4H-SiC, interstitial Ru (Ru_i), 4H polytype, charge +1, spin 1/2, about Cs symmetry, nucleus: Si with 4 C at 1.84 to 1.88 Å, 4.01 Å from the atom with the most spin by HSE06 (remark: the isotropic part lacks core polarization) → ²⁹Si principal hyperfine coupling constant (smallest in magnitude) -62.1 MHz, intermediate-magnitude principal value of the ²⁹Si hyperfine tensor -62.4 MHz, largest-magnitude principal component of A(²⁹Si) -80.0 MHz